Computed values

With transition-state theory on HSE06-D3(BJ)//r2SCAN+rVV10, we obtain for the etch step (*O)3SiF + H2(g) → (*O)2SiHF + *OH (H2 breaking the Si-O back bond) on α-cristobalite SiO2(101) with 4.9 single silanols per nm² (1.63 nm² cell) (remark: r2SCAN+rVV10 missed its lab check on barriers) a log10 of the elementary-step rate per free surface site in s⁻¹ from the gas at p = 1 Torr and T = 25 °C of -38.1, a log10 of the elementary-step rate per free surface site in s⁻¹ from the gas at p = 1 Torr and T = 250 °C of -20.1 and a log10 of the elementary-step rate per free surface site in s⁻¹ from the gas at p = 1 Torr and T = 600 °C of -10.5.
With r²SCAN, we obtain for an O atom (bonded to 1 In, 1 Ga and 1 Zn; 3.90 Å from the defect) at interstitial H (charge +1; as a hydroxyl; nearest metals Ga at 2.3 Å, Ga at 2.6 Å, In at 2.8 Å, In at 3.1 Å and In at 3.1 Å) in a-InGaZnO4 obtained at a quenching rate of 3 K ps⁻¹ (remark: not checked against measurements; a learned potential made the glass; without the cell's charged background, about 0.2 eV higher per unit of positive charge; with the core hole its sign may differ) an O 1s BE shift (initial state only) vs. mean O BE of the defect-free film of -0.46 eV and a defect-induced initial-state shift in the O 1s binding energy of the same atom of 0.08 eV.
With r2SCAN+rVV10, we obtain for β-phase Si3N4(0001) with 6.0 nm⁻² NH2 and 6.0 nm⁻² NH, with 0.7 nm⁻² NH2 exchanged for F (1.50 nm² slab cell) (remark: from a provisional projection) a mean ICOHP per F–Si bond, added F with 1 Si neighbours of -8.54 eV and a mean ICOBI per F–Si bond, added F with 1 Si neighbors of 0.62.
With rev-vdW-DF2, we obtain for subsurface interstitial B under the Cu(111) surface (2.0 B atoms/nm², most stable site up to 2.15 Å deep) a frozen-host frequency of the lowest-lying of the three vibrational modes of the boron atom of 452 1/cm, a vibrational wavenumber of B in the frozen host (intermediate mode of three) of 474 1/cm and a ν_max(B) (highest of 3 modes, fixed host) of 597 1/cm.
Calculations on the reaction OH* + aniline → NHPh* + H2O on hydroxylated m-ZrO2(-111) with 4.5 bridging OH/nm² (in-plane cell area 1.33 nm²) with rev-vdW-DF2//r2SCAN+rVV10 (remark: r2SCAN+rVV10 missed its lab check on barriers) yield an ETS − E(separated reactants) of -0.97 eV.
With RPBE on r2SCAN geometries, we obtain for Ga on Rh's site at the top of the slip by 1/6[11-2] on (111) in Rh [Fm-3m, no. 225] (remark: not checked against measurements) an E_seg at the site nearest the fault plane, negative for binding of -0.106 eV.
With r2SCAN on HSE06 geometries, we obtain for the point defect F_C in 4H-SiC (4H polytype, charge 0, spin 1/2, on the quasi-cubic site of C, about Cs symmetry, nucleus: C with 4 Si at 1.83 to 1.89 Å, 1.83 Å from the atom with the most spin, mean of 2 alike) (remark: in a test radical the isotropic part was over 25% off the all-electron value) an A_iso(¹³C) of 25.8 MHz and a ¹³C anisotropic hyperfine parameter b (A∥ = a + 2b) of 2.35 MHz.
With r²SCAN, we obtain for polar orthorhombic (Pca21) HfO2 with Si on 6.25% of the cation sites ((111) film at -1% biaxial strain, one quasi-random Hf30Si2O64 cell, single domain, axis 1 the long one and 3 along the polarization as counted from fluorite) (remark: not checked against measurements; the polar phase is strongly distorted) an elastic modulus C44 of 83 GPa, an elastic modulus C55 of 51 GPa and an elastic modulus C66 of 93 GPa.
With r2SCAN on r2SCAN+rVV10 geometries, we obtain for a surface Mo atom (bonded to O and 10 Mo, and to C of the adsorbate; 1.2 Å below the adsorbate-free surface's top heavy atom) beside intact adsorbed CO2 on 0.5 ML O(3-fold hollow)/Mo(110)-(2×1) (adsorption density 0.89 nm⁻²) a ground-state Bader charge of Mo of 0.56 e and a Bader atomic charge q(Mo) in the core-hole final state, hole charge counted of 0.10 e.
With LAK on r2SCAN geometries, we obtain for an H atom (neighbours Zn at 1.62 Å (which has 4 O), Ga at 1.88 Å (3 O); nearest O at 2.55 and 2.61 Å) at an O vacancy holding one H (charge -1; as H on metal; the missing O was bonded to 2 Ga and 1 Zn; nearest metals Ga at 1.8 Å, Zn at 2.0 Å, Ga at 2.4 Å, Zn at 2.5 Å and Zn at 3.1 Å) in a-In–Ga–Zn–O with cation ratio In:Ga:Zn = 1:3:6 (remark: such values missed their lab check, which had only other elements; a learned potential made the glass; it may ionize in a larger cell; metals trap two of the electrons, and in HSE06 such forms are almost never as stable as charge +1) a nuclear quadrupole coupling constant C_Q of ²H of 0.079 MHz and an EFG asymmetry parameter η of 0.07.
With r2SCAN+rVV10, we obtain for a substrate-free Hf0.5Zr0.5O2 film with a thickness of 8 cation layers, cut parallel to the (011) plane of the polar Pca21 crystal (polar c axis, alternating Hf/Zr planes, (1×2) surface cell, 1 O²⁻ added to the positive face and as many removed from the negative face per 75 Å²) (remark: not checked against measurements) an average metal–oxygen bond distance for O bonded to 2 cations at the positively poled surface of 2.02 Å, an average q_Bader of O bound to 2 cations (P+ face) of -1.29 e, an average metal–oxygen bond distance for O bonded to 3 cations at the positively poled surface of 2.14 Å and an average q_Bader of O bound to 3 cations (P+ face) of -1.31 e.
With RPBE//rev-vdW-DF2, we obtain for the reaction NH2* + O* → NH* + OH* on Si-terminated C54-TiSi2(111) (remark: not checked against measurements) a reaction energy for separately adsorbed reactants and products of 0.65 eV.
Calculations on Ir(CH2CHCH2)3 adsorbed on Ir(111) with rev-vdW-DF2 (remark: this method missed its lab check) yield a binding energy to the surface (negative if bound) of -1.36 eV and an E_f [reference phases: Ir(s), CH4(g), H2(g)] of 9.40 eV.
With r²SCAN, we obtain for V_Si near the fully strained Si0.5Ge0.5/Si(001) heterointerface (0.7 Å into the Si from interface 1, at a site bonded to 1 Ge + 3 Si) (remark: one site in one model; a nearby site is lower; a lower state of another sort isn't counted; the same calculation in HSE06 missed its lab check) an effective correlation energy U_eff at charge state +1 of 0.10 eV.
With r²SCAN, we obtain for LuNi2Si2 [I4/mmm, no. 139] an a of 3.8829 Å and a unit-cell parameter c of 9.4538 Å.
Calculations on dimethylbis(methylcyclopentadienyl)hafnium adsorbed on a full inhibitor layer of acetic acid (bound by AcOH + OH* → C2H3O2* + H2O; 6.7 per nm²), less one molecule per cell, on a-HfO2 with an OH site density of 6.7 sites/nm² (in-plane cell area 1.19 nm²) with optB88-vdW//r2SCAN+rVV10 (remark: not checked against measurements; one patch of a glass that a learned potential made) yield an adsorption energy of the intact molecule, negative when bound of -1.04 eV.
With r2SCAN+rVV10, we obtain for NH3 adsorbed on bare Au(111) (coverage 0.86 per nm², intact) (remark: the real surface's reconstruction is left out) a shortest N-Au bond length between adsorbate and surface of 2.33 Å and a largest change in N-H bond length on adsorption of 0.000 Å.
Calculations on a free-standing 1.75 nm thick (100) film of CoSi [P2_13, no. 198] (thickness 32 atomic layers, two mixed Co/Si surfaces, each cut 0.87 Å above the underlying Co/Si layer) with RPBE on rescaled r2SCAN geometries (remark: this method missed its lab check on elements' work functions) yield a Φ of 4.43 eV.
Calculations on one impact of a neutral 25 eV Ar atom on bare (0001) face of Ru (θi = 0° from the normal, aim point 0.1 Å off the topmost Ru, impact parameter b = 0.10 Å (top Ru) and 1.48 Å (Ru, 2.0 Å deep), T_slab = 0 K, at peak projectile force F_max) with RPBE on r2SCAN geometries (remark: not checked against measurements; one trajectory, not a mean) yield an E_pot relative to the resting slab plus the isolated projectile of 19.59 eV.
Calculations on the gas-phase reaction [AlCl2(OiPr)]2 → 2 AlCl2(OiPr) with a collision-limit estimate on PBE0-D3(BJ) (remark: not checked against measurements) yield an upper limit of log10 k∞ (k∞ in s⁻¹) at 200 °C of -13.0, an upper limit of log10 k∞ (k∞ in s⁻¹) at 300 °C of -7.1 and an upper limit of log10 k∞ (k∞ in s⁻¹) at 400 °C of -2.9.
Calculations on gaseous Rh(N2)⁻ (singlet, anion of: (dinitrogen)rhodium) with ωB97X-D3(BJ) yield a harmonic vibrational frequency of mode 1 of 4 (ascending order) of 311 1/cm, a harmonic vibrational frequency of mode 2 of 4 (ascending order) of 313 1/cm, a harmonic vibrational frequency of mode 3 of 4 (ascending order) of 467 1/cm and a harmonic vibrational frequency of mode 4 of 4 (ascending order) of 2174 1/cm.
Calculations on a Zn atom (bonded to 4 O; 3.68 Å from the defect) at interstitial H (charge -1; as H on metal; nearest metals Zn at 1.7 Å, Zn at 1.7 Å, In at 3.0 Å, In at 3.2 Å and Ga at 3.3 Å) in amorphous In-Ga-Zn oxide (In:Ga:Zn = 3:1:2) with r²SCAN (remark: such values missed their lab check; a learned potential made the glass; the structure isn't a minimum in HSE06; usually not the lowest form at this charge; includes a lasting rearrangement of the glass) yield a ⁶⁷Zn quadrupolar coupling constant C_Q of -13.6 MHz and an EFG asymmetry parameter η of 0.30.
Calculations on the isolated neutral He–Tc diatomic system (lowest-energy electronic state found) with scalar-relativistic r2SCAN yield a HOMO energy at 2.2 Å of -3.48 eV, a HOMO energy at 2.4 Å of -3.48 eV and a HOMO energy at 2.6 Å of -3.50 eV.
Calculations on CH3NH(a) → CH3N(a) + H(a) on the Al-terminated (110) face of Al3Ta with harmonic transition-state theory on RPBE//rev-vdW-DF2 yield a log10(k1/s⁻¹), forward step, T = 200 °C of 0.5, a log10(k1/s⁻¹), forward step, T = 300 °C of 2.8, a log10(k1/s⁻¹), forward step, T = 400 °C of 4.5 and a common logarithm of the rate constant of the back reaction in s⁻¹ per site, at 300 °C and unit coverages of 7.0.